First-principles data

According to r²SCAN, N_O + F near the interface of amorphous Al2O3 on amorphous InGaZnO4 (at a depth of 2.5 Å in amorphous InGaZnO4 from interface 1) (remark: one site in one model; includes a wider rearrangement of the stack; an unsure charge correction; not checked against measurements) has an EB, positive when bound, relative to interstitial F 6.3 Å deep in amorphous InGaZnO4, EF = E_CBM of amorphous InGaZnO4 of 0.44 eV.